1. BN (space group F-43m), recoiling B atom, bonded to 4 N, 184-atom cell at 0 K, kicked about 3° off [111], 3° from pointing at a bonded neighbour, on a line that passes 0.1 Å from the N atom 1.6 Å ahead: r2SCAN molecular dynamics (remark: not checked against measurements; from the kinematics of one head-on collision with a free atom) minimum H ion energy to give the threshold recoil (for any lasting damage) 120 eV, minimum He ion energy to give the threshold recoil (for any lasting damage) 47.4 eV, minimum B ion energy to give the threshold recoil (for any lasting damage) 37.4 eV, minimum F ion energy to give the threshold recoil (for any lasting damage) 40.5 eV, minimum Ar ion energy to give the threshold recoil (for any lasting damage) 55.8 eV, minimum As ion energy to give the threshold recoil (for any lasting damage) 84.9 eV